## CeAgPO [R-3m]
r2SCAN+rVV10 results
ρ<sub>calc</sub>: 6.99 g/cm^3
energy relative to competing phases: 86 meV per atom
cohesive energy E<sub>c</sub>: 5.32 eV per atom